Calculated properties

PBE predicts that V3Mn3GeSi2 [Ima2] has a magnetization M of 0.0 μ_B/atom.
GW (G₀W₀@PBE) predicts that S [P3221] has a theoretical electronic band gap of 2.9 eV. In experiments on S (orthorhombic, Fddd), the band gap is 2.6 eV.
RPBE predicts that In2TeSe [R3m] (remark: doubtful: it includes the strain energy of another functional's geometry) has an E_form of -0.4 eV atom⁻¹.
HSE06@PBE gives 3C-carborundum [F-43m] a theoretical smallest valence-to-conduction band gap at the same k-point of 5.747 eV. Measurements on SiC (F-43m) find a smallest direct gap of 5.8 eV (3C, X5v-X1c critical point transition, assigned with band calculation, reflectivity).